Compound & Space group & measured & Theory & Calculated energy band gap [eV] \\
\hline
NaNO$_3$ & R32 & - & DFT-HSE06 & 4.86 \\
rutile SnO$_2$ & P4$_2$/mnm & band gap 3.6 eV (bulk) & DFT (LDA) & 0.98 \\